First-principles data

reaction Ni(CH2CHCH2)2(g) + SiH3N(CH3)2(g) → NiSi(s) + 2 CH3CHCH2(g) + HN(CH3)2(g); CCSD(T) with measured sublimation enthalpies and rev-vdW-DF2's formation energy of the solid; 298 K reaction enthalpy: -2.35 eV
tetragonal BaAlGeF in P4/nmm, r2SCAN structure; r2SCAN with spin–orbit coupling; mean Fermi velocity v_F: 4.61 ×10⁵ m/s
low-density a-InGaZnO4 (ρ = 4.75 g/cm³), In atom (neighbours O at 1.99, 2.02, 2.15 and 2.24 Å; nearest metal Ga at 2.90 Å; 2.22 Å from the defect) at an O vacancy (charge +2; the missing O was bonded to 2 In and 1 Ga; nearest metals In at 2.2 Å, Ga at 2.3 Å, Zn at 2.8 Å and In at 3.3 Å); r2SCAN ΔSCF (remark: not checked against measurements; a learned potential made the glass; includes a lasting rearrangement of the glass; without the cell's charged background, about 0.2 eV higher per unit of positive charge); In 3d XPS binding energy shift vs. the mean over In atoms in the defect-free film: 0.68 eV
alpha-Ti in P63/mmc, F migration by the interstitial mechanism, path: the lowest for long-range travel; PBEsol (remark: this method missed its lab check); migration barrier at a hydrostatic volumetric strain of -1.5%: 1.421 eV; migration barrier at a hydrostatic volumetric strain of +1.5%: 1.316 eV; migration barrier E_m (ε_biaxial = -2%, (001) plane): 1.410 eV; migration barrier E_m (ε_biaxial = +2%, (001) plane): 1.220 eV; minimum hopping barrier among orientations at ε = +1% under uniaxial stress σ ∥ [100]: 1.346 eV